We ran r2SCANh on Li2NiO2F in C2/m and found that its E_f is -2.15 eV atom⁻¹. When LiTi4N4 in I4/m is calculated with DFT-r2SCAN, the E_f is -1.67 eV atom⁻¹. When MgZnPtO4 in Imma (temperature: 300, mass of: Pt, mass: 24.3) is calculated with Boltzmann equation in r2SCAN, with Pt's mass set to 24.3, the relative coherence contribution to the lattice thermal conductivity at 300 K (BTE, r2SCAN, one element's mass changed) is 2.00 %, the relative weight of four-phonon processes in the scattering of heat-conducting phonons at 300 K after changing the mass of one atomic species (r2SCAN Boltzmann transport) is 5.0 %, the mean free path Λ_50 at which the normalized cumulative κ_lat reaches 0.5 (r²SCAN BTE, one element's mass modified, T = 300 K) is 176.0 nm, the BTE-calculated LTC along the a axis at 300 K using r2SCAN with one element assigned a different mass is 20.20 W/mK, the b-axis lattice thermal conductivity at 300 K (BTE, r2SCAN) with the atomic mass of one element changed is 27.53 W/mK and the c-axis lattice thermal conductivity at 300 K from the Boltzmann transport equation in r2SCAN with the atomic mass of one element altered is 22.05 W/mK. We ran DFT-HSE06 on CaPbTi2O6 in Pmc21 and found that its computed direct gap E_g^dir is 3.67 eV and its ρ is 6.16 g/cm³.